DFT results

When B on N's site in BN (space group F-43m) (charge +4) is calculated with r2SCAN meta-GGA, the Bader charge of B (one atom 0.7 Å from the defect's centre) is 1.25 e, the Bader charge of B (mean over 3 atoms 1.7 Å from the defect's centre) is 2.10 e, the Bader charge of N (mean over 3 atoms 2.0 Å from the defect's centre) is -2.29 e, the Bader charge of B (mean over 4 atoms 2.5 Å from the defect's centre) is 2.20 e, the Bader charge of N (mean over 2 atoms 2.6 Å from the defect's centre) is -2.19 e and the Bader charge of N (mean over 3 atoms 3.1 Å from the defect's centre) is -2.20 e.